DFT results

Within r2SCAN with HSE06 band edges, a vacancy on the Al sublattice in SrAl$_4$O$_7$ (C2/c) (site 8f at 0.12 0.44 0.77) is found to have a (2+/1+) thermodynamic transition level above the valence band edge of 0.26 eV, a (2+/1+) thermodynamic transition level below the conduction band edge of 5.29 eV, a (1+/0) thermodynamic transition level above the valence band edge of 0.68 eV, a (1+/0) thermodynamic transition level below the conduction band edge of 4.87 eV, a (0/1-) thermodynamic transition level above the valence band edge of 1.38 eV and a (0/1-) thermodynamic transition level below the conduction band edge of 4.17 eV. A Ni dopant on a Sb site in monoclinic NaSbS$_2$ (C2/c) was studied in r2SCAN with HSE06 band edges, where its (0/1-) thermodynamic transition level above the valence band edge equals 0.30 eV, its (0/1-) thermodynamic transition level below the conduction band edge equals 1.27 eV, its (1-/3-) thermodynamic transition level above the valence band edge equals 1.34 eV and its (1-/3-) thermodynamic transition level below the conduction band edge equals 0.23 eV. Within HSE06, a P dopant on a S site in hexagonal GaS is found to have a (0/1-) thermodynamic transition level above the valence band edge of 0.56 eV and a (0/1-) thermodynamic transition level below the conduction band edge of 1.77 eV. Within r2SCAN+rVV10 with HSE06 band edges, C on As's site in AgIn2AsS2 (I-4m2) is found to have a (0/1-) thermodynamic transition level above the valence band edge of 0.06 eV and a (0/1-) thermodynamic transition level below the conduction band edge of 0.74 eV.